DFT results

compound  space group  system  theory  remark  result
Mn4(OH)9F7·H2O  P1  -  r2SCAN+rVV10  -  shear modulus 29 GPa; Young's modulus 73 GPa
half-Heusler NbCoSb  -  -  r2SCAN  -  ΔHf -0.20 eV atom⁻¹
monoclinic Ag3 Gd1 Ir3 Na1 O32 S8(100) surface  C2, No. 5  -  r2SCAN  perhaps lowered by a distortion  surface energy 0.49 J/m²
monoclinic Al16 Mn1 V1 W6 Zn8  Pm, No. 6  -  r2SCAN+rVV10  -  calculated band gap 0.00 eV
monoclinic mercury beryllium fluoride HgBeF₄  P2₁/c, No. 14  -  r2SCAN  -  calculated band gap 3.25 eV
Sc2HfNbC2N2  Cmmm  (010) surface  r2SCAN  -  surface energy 1.51 J/m²
MgZnSbN3  Cmc21  -  HSE06  -  calculated band gap 1.11 eV
orthorhombic Ba-Y-Bi compound Ba₃YBi₃  Cmce, No. 64  -  r2SCAN+rVV10  -  total magnetic moment per atom 0.00 Bohr magnetons per atom
triclinic Cu2 Ge3 I12 Zn2  P1̄, No. 2  -  HSE06  -  calculated smallest direct band-gap energy Eg,dir 2.62 eV; calculated band gap with SOC 2.38 eV
chalcopyrite AgGaSe₂(102) surface  -  -  r2SCAN  -  surface energy 0.38 J/m²
tetragonal Ge2 O7 Sr2 Zn1  P4̄2₁m, No. 113  -  r2SCAN  -  ρ_calc 4.67 g/cc; crystal binding energy relative to isolated atoms 5.12 eV atom⁻¹
monoclinic Bi₄Ti₃O₁₂  -  -  G0W0@r2SCAN (with r2SCAN's spin-orbit coupling added)  -  minimum vertical band gap from one-shot GW with spin-orbit coupling 4.01 eV; calculated energy difference between the lowest direct and fundamental quasiparticle gaps (G₀W₀ including spin–orbit coupling) 0.11 eV